At the r2SCAN-D4/SMD//B3LYP-D4 level, the rupture of the Si–Si bond in SiH(OH)2-SiH3 (a cluster representing silicon) by hydrolysis in aqueous medium with H3PO4 as promoter (adduct-free direct pathway, 1 M etchant, 3 added explicit waters) (remark: this method missed its lab check) shows a Gibbs energy of activation at 25 °C taken as the largest increase from the reactants or any preceding minimum of 94.0 kJ/mol and a log10 of the pseudo-first-order Eyring rate constant per bond in s⁻¹ at 25 °C and 1 mol/L etchant of -3.7.